DFT results

Q: What does r2SCAN give for MoVSn2S8 in C2/m?
A: The density of states within about 0.4 eV of the Fermi energy is 0.482 states/eV per atom.

Task: estimate the r2SCAN+D3(BJ) result for Sc3B5N8 in P3m1 (lattice parameters set to Al3B5N8 values).
Answer: density of states within about 0.4 eV of the Fermi energy 0.239 states/eV per atom